First-principles data

Compound & Space group & System & Method & Cell parameter a [angstrom] & c-axis lattice parameter [angstrom] & Theoretical density [g/cm^3] & Average nearest-neighbour interatomic distance [angstrom] & Minimum first-shell distance around Mg [angstrom] & Longest Mg bond length in the first coordination shell [angstrom] \\
\hline
hexagonal ZnMg2O3 & #187 & +1% biaxial strain in the (0001) plane & r2SCAN & 3.510 & 12.61 & 3.997 & 2.027 & 2.027 & 2.111 \\